{"compound": "Si-I", "system": "Ga_Si–H_i pair, charge 0, Cs symmetry, atom: the defect's H, with 1 Si and 1 Ga as neighbours", "method": "DFT (r2SCAN)", "bond angle θ(Si-H-Ga) [°]": 163}